First-principles data

Q: What does r2SCAN+U give for cesium cerium fluoride (Cs3CeF6) [Fm-3m, no. 225]?
A: The calculated minimum direct band gap is 1.59 eV.

Q: What does hybrid DFT (HSE06) give for Y2Zr2O5Se2 [I4/mmm, no. 139]?
A: The calculated minimum direct band gap is 2.69 eV, the calculated band gap with SOC is 2.53 eV and the calculated direct gap E_g,dir with spin-orbit coupling included is 2.53 eV.

Task: estimate the hybrid DFT (HSE06) result for C4H12Cl2CuN20 [P4nc, no. 104].
Answer: calculated minimum direct band gap 3.75 eV

Task: estimate the hybrid DFT (HSE06) result for EuVO2(SeO3)2 [P-1].
Answer: calculated minimum direct band gap 2.56 eV